Simulation summary

Task: estimate the ωB97M-V//PBE0-D3(BJ) result for the gas-phase reaction Ca(dmap)2 + H2O → Ca(OH)(dmap) + Hdmap (dmap: 1-dimethylamino-2-propoxo) (remark: not checked against measurements).
Answer: heat of reaction at 298 K (ΔH, negative if exothermic) 47.6 kJ/mol, G(products) − G(reactants) at 298 K and 1 bar 35 kJ/mol, G(products) − G(reactants) at 500 K and 1 bar 24 kJ/mol and G(products) − G(reactants) at 700 K and 1 bar 14 kJ/mol